DFT results

crystal & symmetry & case & functional & remark & result \\
\hline
MnHfAs2O8 & I-4m2 & neutral O vacancy (2-fold site), 36-atom cell & r²SCAN & not the ground state & max. displacement of host atoms 0.285 angstrom \\
monoclinic SrIr$_5$Zn$_7$ & C2, no. 5 & aluminum atom occupying a zinc lattice site ($\mathrm{Al_{Zn}}$) (next to 4 Ir and 6 Zn), 1 of 14 replaced & r²SCAN & - & a 10.36 angstrom; unit-cell edge length b 8.565 angstrom; unit cell dimension c 5.511 angstrom; ⟨d$_{NN}$⟩ (dopant site, 10-fold coordination) 2.700 angstrom; change in average atomic volume 0.081 % \\